Computed values

Formula & Space group & Functional & Result \\
\hline
LuRuGa (210) & Pnma & RPBE & adsorption energy of atomic carbon at the GGA-RPBE level 2.46 eV; adsorption energy of atomic oxygen at the GGA-RPBE level -1.30 eV; difference in energy of adsorption (C minus O) at the GGA-RPBE level 3.77 eV \\
Pt$_5$TlP (001) & P4/mmm & RPBE & adsorption energy of atomic carbon at the GGA-RPBE level 2.32 eV; energy of adsorption of CH$_3$ (GGA-RPBE) 0.55 eV; energy of adsorption of C minus that of CH$_3$ using the Hammer–Hansen–Nørskov revised PBE (RPBE) functional 1.77 eV \\
LaIrZnGeSb (001) & P4/nmm & RPBE & adsorption energy of atomic carbon at the GGA-RPBE level 3.70 eV \\
GdNiGe (011) & Pnma & RPBE & adsorption energy of atomic carbon at the GGA-RPBE level 2.91 eV \\